Calculated properties

Within LAK on r²SCAN geometries, GaAs (F-43m) with Mn on 3.12% of the Ga sites (6.9×10²⁰ cm⁻³) (periodic array of neutral dopants, at the undoped r2SCAN lattice, site symmetry -43m, no spin-orbit coupling) (remark: not checked against measurements) is found to have a Fermi-surface spectral weight of the unfolded band of 79 %, a projection of the band onto Mn atoms at the Fermi surface of 9.6 % and a Fermi-surface band character from the original atom on the dopant site, before substitution of 0.9 %.